Calculated properties

When Na segregated at the Σ5 (310)[001] symmetric tilt grain boundary in fcc Cu (one solute atom per 0.81 nm²) is calculated with DFT-PBEsol (remark: only its sign in r2SCAN was checked against measurements), the Rice-Wang change in work of separation per solute atom, solute left in its as-cleaved position (negative if embrittling) is -1.01 eV.
We ran DFT (r2SCAN) on Br solute atom in the [001]-tilt Σ5 (310) symmetric grain boundary of bcc Mo (one solute atom per 0.78 nm²) (remark: only its sign was checked against measurements) and found that its Rice-Wang strengthening energy per solute atom (positive = strengthening, negative = embrittling), solute in its most stable site on either fracture surface is -5.10 eV and its Δ(2γ_int), solute at its most stable site on either fracture surface is -1.04 J/m2.